DFT results

Compound, Symmetry, System, Method, Remark, Result, experimental value
BiSb3Sn2Te8, "Pm, No. 6", "sheet, layer count 2", rev-vdW-DF2, -, CBM depth below vacuum 4.55 eV, -
CsRbNi2Cl6, P-6m2, -, MACE-MPA-0+D3(BJ) (machine-learned potential), -, V/N 25.9 A^3/atom, -
wurtzite TeZn(11-20) surface, "P63mc, No. 186", film 8.5 angstroms in thickness, HSE06@PBE, -, CBM depth below vacuum 2.85 eV, "TeZn (cubic, F-43m): electron affinity = 3.5 eV"
ordered AgPTe2.5S0.5, "C2, No. 5", -, PBE, -, computed band-gap energy 0.00 eV, -
GaAl2Sb3, I-4m2, "Se substituting for Sb (next to 4 Al), 1 in 15", PBE, doubtful: it includes the strain energy of another functional's geometry, substitution energy E_sub -0.06 eV, -
TaNb3P4, C2, "O substituting for P (site 3 of 3), 1 in 16", PBEsol, -, substitution energy E_sub -0.15 eV, -
CdMg5O6(100) surface, "C2/m, No. 12", film 13.9 angstroms in thickness, r²SCAN, doubtful: it includes the strain energy of another functional's geometry, γ_surf 2.48 J m-2, -
AlSb, F-43m, "(110) surface, 6.5 Å film", PBE, doubtful: it includes the strain energy of another functional's geometry, γ_surf 0.57 J m-2, -